First-principles data

crystal  space group  case  theory  result
Hg4SSe2Te  R3m  +1.5% biaxial strain in the (10-10) plane  N12  volume 30.4 Å³ per atom
CuLaF6  R-3m  -  MS-PBEl  maximum atom-resolved spin moment 1.156 Bohr magnetons